InGa<sub>2</sub>Bi<sub>3</sub> (P3m1), tin atom occupying a gallium lattice site (Sn<sub>Ga</sub>) (site 1 of 2), with 25% tin by PBE => density of electronic states g(E) within roughly 0.4 eV on either side of the Fermi level 0.250 states/eV per atom
MoZrS<sub>4</sub> (P-6m2), bismuth atom occupying a sulfur lattice site (Bi<sub>S</sub>) (next to 3 Mo), 1 of 16 replaced by GFN1-xTB (tight binding) (remark: doubtful: it relaxed to a cell whose proportions differ from the given one's by over 8%) => density of electronic states g(E) within roughly 0.4 eV on either side of the Fermi level 0.592 states/eV per atom
hexagonal close-packed aluminum by WC => density of electronic states g(E) within roughly 0.4 eV on either side of the Fermi level 0.406 states/eV per atom
Pt<sub>5</sub>Ga<sub>3</sub> (Cmmm) by PBEsol => density of electronic states g(E) within roughly 0.4 eV on either side of the Fermi level 0.307 states/eV per atom
molybdenum mononitride (MoN) (P6<sub>3</sub>/mmc), tungsten atom occupying a molybdenum lattice site (W<sub>Mo</sub>) (site 2 of 2), 1 of 16 replaced by LDA (VWN) => density of electronic states g(E) within roughly 0.4 eV on either side of the Fermi level 0.417 states/eV per atom
CeIr<sub>2</sub>Si<sub>2</sub> (Cmme), germanium atom occupying a silicon lattice site (Ge<sub>Si</sub>) (5-fold site), 1 of 12 replaced by LDA => density of electronic states g(E) within roughly 0.4 eV on either side of the Fermi level 1.168 states/eV per atom, spin polarization ratio near the Fermi energy 11.78 %, largest on-site spin moment 0.177 μB
TaNbN2 (Cm), neutral Ta vacancy (site 1 of 2), 24-atom cell by PW91 => density of electronic states g(E) within roughly 0.4 eV on either side of the Fermi level 0.229 states/eV per atom
HfZr<sub>2</sub>N<sub>3</sub> (P-6m2) by LDA => density of electronic states g(E) within roughly 0.4 eV on either side of the Fermi level 0.257 states/eV per atom
L12 Pd<sub>3</sub>Au by PBEsol (remark: doubtful) => density of electronic states g(E) within roughly 0.4 eV on either side of the Fermi level 1.151 states/eV per atom
WSiC<sub>2</sub> (P6<sub>3</sub>mc), chromium atom occupying a tungsten lattice site (Cr<sub>W</sub>), 1 of 8 replaced by r2SCAN => density of electronic states g(E) within roughly 0.4 eV on either side of the Fermi level 0.350 states/eV per atom, spin polarization ratio near the Fermi energy -0.23 %, net spin magnetic moment per cell 3.179 μB, largest on-site spin moment 2.250 μB
hcp cadmium by PBE => density of electronic states g(E) within roughly 0.4 eV on either side of the Fermi level 0.279 states/eV per atom
Ni<sub>6</sub>CuIn<sub>5</sub> (Pmm2) by PBEsol => density of electronic states g(E) within roughly 0.4 eV on either side of the Fermi level 0.524 states/eV per atom